Calculated properties

Calculations on W4S5Se3 in P3m1 with HSE06+D3(BJ) yield a formation energy per atom of -0.9 eV/atom.
Calculations on Cu2ZnZrS2Te2 in Fmm2, orthorhombic (pressurized to 4 GPa) with PBEsol yield a minimum optical phonon frequency ω_min at the Γ point (imaginary modes negative) of 56.33 cm-1.
With PET-OMat-S (machine-learned potential), we obtain for cesium potassium sodium antimonide (CsKNaSb) in P-3m1, trigonal (-4.5% axial strain in the [11-20] direction) an atomic volume of 43 Å^3/atom.
Calculations on ordered GaAs0.4Sb0.6 in I-4m2, tetragonal with PBEsol (remark: without LO-TO splitting) yield a maximum zone-center phonon frequency (no LO-TO splitting) of 247 cm-1.
Calculations on Ca2Rh3Ni intermetallic in R-3m, rhombohedral (+1% axial strain in the [1-100] direction) with r2SCAN+rVV10 yield an atomic volume of 17 Å^3/atom.
Calculations on barium calcium bismuth oxide (Ba4CaBi2O2) in P4/mmm, tetragonal with MACE-MPA-0 (machine-learned potential) yield a c44 of 15.94 GPa, an ω_max(Γ) of the simulation cell of 372.2 cm-1, an energy of mixing ΔE_mix (reference states: Ba5Bi2O2 and Ca5Bi2O2, both in space group P4/mmm) of -19.55 meV per atom, a ν (Hill average) of 0.297, a longitudinal wave speed c_L in a polycrystal of 3.216 km s⁻¹ and a polycrystalline transverse sound velocity of 1.729 km s⁻¹.
Calculations on Mg3BN3 (magnesium boron nitride) in P4/mmm, tetragonal (-1.6% biaxial strain parallel to (001)) with r²SCAN yield a computed lowest direct band-gap energy E_dir of 0.991 eV.
In experiments on GaSb (sphalerite, F-43m) at ambient pressure, the band gap is 0.72 eV. With HSE06, we obtain for GaSb (gallium antimonide) (pressurized to 3 GPa) a computed lowest direct band-gap energy E_dir of 1.114 eV.
Calculations on ordered Sn0.5Ge0.5Te in P4/mmm, tetragonal with PBEsol yield an ω_max(Γ) of the simulation cell of 116.5 cm-1.
Calculations on tin platinum molybdenum sulfide (SnPtMo2S8) in P-6m2, hexagonal with rVV10 yield a computed band-gap energy of 0.0 eV.
Calculations on SrAg4 intermetallic in I4/mmm, tetragonal with r2SCAN+rVV10 yield an average DOS within approximately ±0.2 eV of the Fermi level of 0.313 states/eV per atom.
With r²SCAN, we obtain for BeCd3TeS3 in R3m, rhombohedral (remark: doubtful: two programs disagree under PBEsol) an atomic volume of 24 Å^3/atom.
Calculations on BaCa2LaIr intermetallic in P4/mmm, tetragonal (in the BaCa2LaNi lattice) with PBEsol yield an average DOS within approximately ±0.2 eV of the Fermi level of 0.815 states/eV per atom, a direction-averaged Drude plasma frequency of 2.905 eV, a basal-plane Drude plasma energy ħω_p of 3.000 eV, a free-carrier plasma energy in the c direction of 2.704 eV, a ρ_0λ averaged over transport directions of 23.00 10⁻¹⁶ Ω m² and a ρλ perpendicular to the c-axis of 21.48 10⁻¹⁶ Ω m².
Calculations on barium scandium copper sulfide (BaScCuS3) in Cmcm, orthorhombic with r²SCAN (remark: without LO-TO splitting) yield a maximum zone-center phonon frequency (no LO-TO splitting) of 316 cm-1.
Calculations on MgCdZn2TeS3 in Cm, monoclinic with r²SCAN yield a formation energy per atom of -1.0 eV/atom.
With rigid-ion Morse (force field), we obtain for LiNbO3-type magnesium titanate (-1.5% axial strain in the [0001] direction) an energy relative to the unstrained structure of 1.948 meV per atom and a stress along the uniaxial loading direction (positive for tension) of -4.081 GPa.